Simulation summary

Hg2TeS (space group P4/mmm), on the lattice of In2TeS / PW91 (remark: doubtful) / density of states within about 0.2 eV of the Fermi level: 0.800 states/eV per atom / mean Fermi velocity: 4.386 10⁵ m/s
MnRu3 (space group P2/m), on the lattice of MnFe3 / DFT (PBEsol) / density of states within about 0.2 eV of the Fermi level: 1.112 states/eV per atom / mean Fermi velocity: 3.241 10⁵ m/s / spin polarisation near the Fermi level: 22.45 % / largest spin moment on one atom: 1.718 μB
BaSnN<sub>3</sub> (space group Pm-3m), under 3 GPa pressure / DFT (r2SCAN) / density of states within about 0.2 eV of the Fermi level: 1.081 states/eV per atom
PtNi<sub>3</sub>Al<sub>4</sub> (space group R3) / r2SCAN+rVV10 (remark: doubtful) / density of states within about 0.2 eV of the Fermi level: 0.238 states/eV per atom